amorphous InGaZnO4, Zn atom (neighbours O at 1.93, 1.97, 2.01 and 2.10 Å; nearest metal Zn at 3.05 Å; 4.52 Å from the defect) at an O vacancy holding one H (charge 0; as H on metal; the missing O was bonded to 2 Ga and 1 Zn; nearest metals Ga at 1.9 Å, Zn at 2.5 Å, Ga at 2.9 Å, Ga at 3.0 Å and In at 3.6 Å)
functional: r²SCAN
remark: not checked against measurements; a learned potential made the glass; the isotropic part lacks core polarization; this form is never the stable one in HSE06
isotropic ⁶⁷Zn hyperfine coupling: 12.8 MHz
principal ⁶⁷Zn hyperfine value (smallest in size): 11.8 MHz
principal ⁶⁷Zn hyperfine value (middle in size): 12.5 MHz
principal ⁶⁷Zn hyperfine value (largest in size): 14.2 MHz

amorphous Ga-Zn-O with Ga:Zn = 1:5, Zn atom (neighbours O at 1.93, 2.06 and 2.10 Å; nearest metal Zn at 2.90 Å; 1.84 Å from the defect) with the most spin in its sphere at an O vacancy (charge +1; the missing O was bonded to 4 Zn; nearest metals Zn at 1.8 Å, Zn at 2.3 Å, Zn at 2.5 Å, Zn at 2.7 Å and Zn at 3.1 Å)
functional: LAK on r2SCAN geometries
remark: not checked against measurements; a learned potential made the glass; it may ionize in a larger cell; the isotropic part lacks core polarization; this form is never the stable one in HSE06
isotropic ⁶⁷Zn hyperfine coupling: 556 MHz
principal ⁶⁷Zn hyperfine value (smallest in size): 546 MHz
principal ⁶⁷Zn hyperfine value (middle in size): 547 MHz
principal ⁶⁷Zn hyperfine value (largest in size): 576 MHz

amorphous InGaZnO_x (In/Ga/Zn molar ratio 1/3/6), Zn atom (neighbours O at 1.88, 1.88 and 1.90 Å; nearest metal Zn at 2.80 Å; 1.69 Å from the defect) at an O vacancy holding one H (charge 0; as H on metal; the missing O was bonded to 1 Ga and 3 Zn; nearest metals Zn at 1.6 Å, Zn at 1.7 Å, Zn at 1.8 Å, Zn at 3.5 Å and Zn at 3.5 Å)
functional: r²SCAN
remark: not checked against measurements; a learned potential made the glass; the isotropic part lacks core polarization; this form is never the stable one in HSE06
isotropic ⁶⁷Zn hyperfine coupling: -12.4 MHz
principal ⁶⁷Zn hyperfine value (smallest in size): -5.9 MHz
principal ⁶⁷Zn hyperfine value (middle in size): -14.3 MHz
principal ⁶⁷Zn hyperfine value (largest in size): -17.1 MHz

amorphous In-Zn-O with In:Zn = 1:2, Zn atom (neighbours O at 2.00, 2.02, 2.16, 2.25 and 2.25 Å; H at 1.77 Å; nearest metal Zn at 2.88 Å; 1.77 Å from the defect) at an O vacancy holding two H (charge +1; as two H on metals; the missing O was bonded to 2 In and 2 Zn; nearest metals Zn at 1.9 Å, In at 2.1 Å, In at 2.3 Å, Zn at 3.0 Å and Zn at 3.4 Å)
functional: r²SCAN
remark: a learned potential made the glass; the isotropic part lacks core polarization; this form is never the stable one in HSE06
isotropic ⁶⁷Zn hyperfine coupling: -21.3 MHz
principal ⁶⁷Zn hyperfine value (smallest in size): -6.1 MHz
principal ⁶⁷Zn hyperfine value (middle in size): -23.8 MHz
principal ⁶⁷Zn hyperfine value (largest in size): -34.1 MHz

amorphous InGaZnO_x (In/Ga/Zn molar ratio 1/1/2), Zn atom (neighbours O at 1.88, 1.91 and 1.94 Å; H at 1.73 Å; nearest metal Ga at 2.85 Å; 1.73 Å from the defect) at interstitial H (charge 0; as H on metal; nearest metals Zn at 1.7 Å, Zn at 2.0 Å, Ga at 2.6 Å, Ga at 3.3 Å and In at 3.3 Å)
functional: LAK on r2SCAN geometries
remark: a learned potential made the glass; the structure isn't a minimum in HSE06; the isotropic part lacks core polarization; this form is never the stable one in HSE06
isotropic ⁶⁷Zn hyperfine coupling: -49.8 MHz
principal ⁶⁷Zn hyperfine value (smallest in size): -32.9 MHz
principal ⁶⁷Zn hyperfine value (middle in size): -52.3 MHz
principal ⁶⁷Zn hyperfine value (largest in size): -64.2 MHz

amorphous In-Zn-O with In:Zn = 1:5, metal with the most spin at an O vacancy (charge +1)
functional: HSE06 on r2SCAN geometries
remark: not checked against measurements; a learned potential made the glass; the isotropic part lacks core polarization; such forms are almost never the stable ones; most sites may ionize in a larger cell
isotropic ⁶⁷Zn hyperfine coupling (mean over 6 sites where that is Zn): 219 MHz
isotropic ⁶⁷Zn hyperfine coupling (lowest of 6 sites where that is Zn): 120 MHz
isotropic ⁶⁷Zn hyperfine coupling (highest of 6 sites where that is Zn): 352 MHz
scatter (1σ) of the isotropic ⁶⁷Zn hyperfine coupling (over 6 sites where that is Zn): 97 MHz

amorphous Ga-Zn oxide (Ga:Zn = 1:2), Zn atom (neighbours O at 1.92, 1.99, 2.02 and 2.04 Å; H at 1.74 Å; nearest metal Zn at 2.82 Å; 1.74 Å from the defect) at interstitial H (charge 0; as H on metal; nearest metals Zn at 1.7 Å, Zn at 1.8 Å, Zn at 1.9 Å, Zn at 2.8 Å and Zn at 3.5 Å)
functional: HSE06 on r2SCAN geometries
remark: a learned potential made the glass; the structure isn't a minimum in HSE06; the isotropic part lacks core polarization; this form is never the stable one in HSE06
isotropic ⁶⁷Zn hyperfine coupling: -43.4 MHz
principal ⁶⁷Zn hyperfine value (smallest in size): -35.3 MHz
principal ⁶⁷Zn hyperfine value (middle in size): -39.9 MHz
principal ⁶⁷Zn hyperfine value (largest in size): -55.1 MHz

amorphous InGaZnO_x (In/Ga/Zn molar ratio 5/1/6), Zn atom (neighbours O at 1.98, 2.00, 2.02 and 2.07 Å; nearest metal Zn at 2.71 Å; 1.96 Å from the defect) at an O vacancy (charge +1; the missing O was bonded to 1 In, 1 Ga and 2 Zn; nearest metals Ga at 1.9 Å, In at 2.0 Å, Zn at 2.0 Å, Zn at 2.8 Å and Zn at 2.9 Å)
functional: HSE06 on r2SCAN geometries
remark: not checked against measurements; a learned potential made the glass; it may ionize in a larger cell; the isotropic part lacks core polarization; this form is never the stable one in HSE06
isotropic ⁶⁷Zn hyperfine coupling: 35.3 MHz
principal ⁶⁷Zn hyperfine value (smallest in size): 31.5 MHz
principal ⁶⁷Zn hyperfine value (middle in size): 32.7 MHz
principal ⁶⁷Zn hyperfine value (largest in size): 41.6 MHz

amorphous Ga-Zn-O with Ga:Zn = 1:1, Zn atom (neighbours O at 1.97, 1.99, 1.99 and 2.04 Å; nearest metal Ga at 2.77 Å; 5.29 Å from the defect) at an O vacancy (charge +1; the missing O was bonded to 2 Ga and 1 Zn; nearest metals Ga at 1.5 Å, Ga at 2.0 Å, Zn at 2.1 Å, Ga at 3.3 Å and Ga at 3.4 Å)
functional: HSE06 on r2SCAN geometries
remark: not checked against measurements; a learned potential made the glass; the isotropic part lacks core polarization; this form is never the stable one in HSE06
isotropic ⁶⁷Zn hyperfine coupling: 10.1 MHz
principal ⁶⁷Zn hyperfine value (smallest in size): 9.7 MHz
principal ⁶⁷Zn hyperfine value (middle in size): 9.7 MHz
principal ⁶⁷Zn hyperfine value (largest in size): 11.1 MHz

amorphous In-Zn oxide (In:Zn = 1:1), Zn atom (neighbours O at 1.87, 1.93 and 2.12 Å; nearest metal In at 2.90 Å; 2.32 Å from the defect) at an O vacancy holding one H (charge 0; as H on metal; the missing O was bonded to 2 In and 2 Zn; nearest metals In at 2.0 Å, Zn at 2.1 Å, In at 2.2 Å, Zn at 2.3 Å and Zn at 3.0 Å)
functional: HSE06 on r2SCAN geometries
remark: not checked against measurements; a learned potential made the glass; it may ionize in a larger cell; the isotropic part lacks core polarization; this form is never the stable one in HSE06
isotropic ⁶⁷Zn hyperfine coupling: 117 MHz
principal ⁶⁷Zn hyperfine value (smallest in size): 107 MHz
principal ⁶⁷Zn hyperfine value (middle in size): 112 MHz
principal ⁶⁷Zn hyperfine value (largest in size): 133 MHz

amorphous InGaZnO_x (In/Ga/Zn molar ratio 1/1/4), Zn atom (neighbours O at 1.90, 1.94 and 2.04 Å; nearest metal Ga at 2.87 Å; 1.99 Å from the defect) at an O vacancy (charge +1; the missing O was bonded to 1 In, 1 Ga and 2 Zn; nearest metals Ga at 1.8 Å, Zn at 2.0 Å, In at 2.5 Å, Zn at 2.6 Å and Ga at 3.2 Å)
functional: LAK on r2SCAN geometries
remark: not checked against measurements; a learned potential made the glass; the isotropic part lacks core polarization; this form is never the stable one in HSE06
isotropic ⁶⁷Zn hyperfine coupling: 54.8 MHz
principal ⁶⁷Zn hyperfine value (smallest in size): 45.2 MHz
principal ⁶⁷Zn hyperfine value (middle in size): 49.2 MHz
principal ⁶⁷Zn hyperfine value (largest in size): 69.9 MHz

amorphous In-Zn-O with In:Zn = 2:1, Zn atom (neighbours O at 1.85, 1.86 and 1.92 Å; nearest metal Zn at 3.07 Å; 2.48 Å from the defect) at an O vacancy (charge +1; the missing O was bonded to 1 In and 3 Zn; nearest metals Zn at 1.9 Å, Zn at 2.4 Å, In at 2.4 Å, Zn at 2.5 Å and In at 3.3 Å)
functional: LAK on r2SCAN geometries
remark: not checked against measurements; a learned potential made the glass; the isotropic part lacks core polarization; this form is never the stable one in HSE06
isotropic ⁶⁷Zn hyperfine coupling: 13.5 MHz
principal ⁶⁷Zn hyperfine value (smallest in size): 8.5 MHz
principal ⁶⁷Zn hyperfine value (middle in size): 9.3 MHz
principal ⁶⁷Zn hyperfine value (largest in size): 22.7 MHz